Formula & Case & Theory & Remark & Result \\
\hline
AlMe2(OiPr) adsorbed on bare NiAl(110) & intact molecule, surface coverage 1.08 nm^-2 & r2SCAN+rVV10 & - & E$_{def}$,surf 0.13 eV; molecular deformation energy on adsorption 1.16 eV; adsorbate-surface interaction energy E$_{int}$ at the adsorbed geometry -3.35 eV; nonlocal vdW term of the adsorption energy -0.56 eV \\
Ge (Fd-3m) with Pb on 3.12% of the Ge sites (1.4×10²¹ cm⁻³) & periodic array of neutral dopants, at the undoped r2SCAN lattice, no spin-orbit coupling, conduction band edge taken at L & r²SCAN & not checked against measurements & impurity potential seen by electrons 0.03 eV from E$_C$ at a crystal momentum transfer of 1.11 Å⁻¹ (rms matrix element × V$_{cell}$) 10 eV Å³ \\
one Pd atom on free-standing monolayer h-BN with a six-atom hole (one ring) & - & r2SCAN+rVV10 & this method missed its lab check & E$_{ads}$ at the most favorable site, referenced to the isolated atom, positive for binding 5.81 eV; energy relative to bulk Pd at its deepest site -1.37 eV; energy relative to an adatom on the pristine sheet at its deepest site -4.51 eV \\
SiBr$_4$ adsorbate on NbSi$_2$(10$\bar{1}$2), Si-terminated & - & rev-vdW-DF2 & this method missed its lab check & surface binding energy of the adsorbate, E$_b$ (negative if bound) -0.51 eV; formation energy w.r.t. HBr(g) + SiH$_4$(g) + H$_2$(g) -3.50 eV \\